{"compound": "Be2AsN3", "space_group": "Cmc21", "method": "PET-OMAD-S (machine-learned potential)", "bulk modulus [GPa]": 190}
{"compound": "orthorhombic CaSrBaAs2", "space_group": "Cmc21", "method": "PET-OMAD-S+D3(BJ) (machine-learned potential)", "remark": "doubtful: it relaxed to a cell whose proportions differ from the given one's by over 8%", "bulk modulus [GPa]": 36}
{"compound": "monoclinic Ru4V7Nb", "space_group": "Cm", "method": "MACE-MPA-0 (machine-learned potential)", "bulk modulus [GPa]": 259}
{"compound": "tetragonal AgZn3Ca8", "space_group": "P422", "method": "PET-OMat-S (machine-learned potential)", "bulk modulus [GPa]": 26}
{"compound": "triclinic ZrTeSe2S2", "space_group": "P-1", "method": "rVV10", "bulk modulus [GPa]": 34}
{"compound": "trigonal Zn7MgS6O2", "space_group": "P3m1", "method": "SevenNet-l3i5 (machine-learned potential)", "bulk modulus [GPa]": 76}
{"compound": "cubic NiSc", "space_group": "Pm-3m", "method": "PET-OMAD-S (machine-learned potential)", "bulk modulus [GPa]": 111}
{"compound": "tetragonal MgCaPH", "space_group": "P4/nmm", "method": "LDA+SOC", "bulk modulus [GPa]": 52}
{"compound": "ZrSn2", "space_group": "I4/mcm", "method": "PET-MAD-S 1.6 (machine-learned potential)", "remark": "doubtful", "bulk modulus [GPa]": 82}
{"compound": "tetragonal ZnAuSrSi2", "space_group": "I-4m2", "method": "SevenNet-l3i5 (machine-learned potential)", "bulk modulus [GPa]": 74}
{"compound": "orthorhombic AgRhMo", "space_group": "Imm2", "method": "PBEsol", "bulk modulus [GPa]": 229}
{"compound": "Pb2GeSi7", "space_group": "Imm2", "method": "PBEsol", "bulk modulus [GPa]": 70}
{"compound": "monoclinic SnPbMg2S4", "space_group": "P2/m", "method": "MACE-MPA-0 (machine-learned potential)", "bulk modulus [GPa]": 62}
{"compound": "tetragonal V5ZrC6", "space_group": "P4/mmm", "method": "PET-MAD-S 1.6 (machine-learned potential)", "bulk modulus [GPa]": 229}
{"compound": "hexagonal CoTiGe", "space_group": "P63/mmc", "method": "HSE06", "bulk modulus [GPa]": 188}
{"compound": "wurtzite indium arsenide", "method": "PBEsol", "bulk modulus [GPa]": 55, "experimental value": "InAs (zincblende, F-43m): bulk modulus = 60 GPa"}
{"compound": "tetragonal HgMgBe2Se4", "space_group": "I-4", "method": "PET-OMat-S (machine-learned potential)", "bulk modulus [GPa]": 57}
{"compound": "trigonal VTaZr2N4", "space_group": "P3m1", "method": "PBEsol", "bulk modulus [GPa]": 294}
{"compound": "B2 RuTi", "space_group": "Pm-3m", "method": "r2SCAN", "bulk modulus [GPa]": 230}
{"compound": "tetragonal AlGa2In2P5", "space_group": "I-4m2", "method": "PET-OMAD-S (machine-learned potential)", "bulk modulus [GPa]": 73}
{"compound": "rhombohedral Al3In2P3As2", "space_group": "R3m", "method": "PET-OMAD-S (machine-learned potential)", "bulk modulus [GPa]": 69}
{"compound": "cubic AlCuAgSc", "space_group": "F-43m", "method": "HSE06", "bulk modulus [GPa]": 102}
{"compound": "rhombohedral Co3MoSi4", "space_group": "R3", "method": "PET-OMat-S (machine-learned potential)", "bulk modulus [GPa]": 184}
{"compound": "tetragonal PtMnZr", "space_group": "P4/nmm", "method": "PET-OMat-S (machine-learned potential)", "remark": "not the ground state", "bulk modulus [GPa]": 108}
{"compound": "trigonal KNa2At3", "space_group": "P-3m1", "method": "PBEsol", "bulk modulus [GPa]": 14}
{"compound": "rhombohedral AgLu4LaS8", "space_group": "R3m", "method": "PBEsol", "bulk modulus [GPa]": 66}
{"compound": "Pb2ZnO2I2", "space_group": "C2/m", "method": "rVV10", "bulk modulus [GPa]": 37}
{"compound": "rhombohedral Mg3Cd2S3Se2", "space_group": "R3m", "method": "LDA", "bulk modulus [GPa]": 60}
{"compound": "tetragonal AlAu3Pd4", "space_group": "I4/mmm", "method": "PET-OMat-S (machine-learned potential)", "bulk modulus [GPa]": 150}
{"compound": "tetragonal Fe6TiTa3Sc2", "space_group": "I4mm", "method": "PBEsol", "bulk modulus [GPa]": 190}
{"compound": "monoclinic Zn2MgSbAs", "space_group": "C2/m", "method": "SevenNet-0 (machine-learned potential)", "bulk modulus [GPa]": 51}
{"compound": "hexagonal Hf2N2Te", "space_group": "P63/mmc", "method": "PET-OMAD-S (machine-learned potential)", "bulk modulus [GPa]": 146}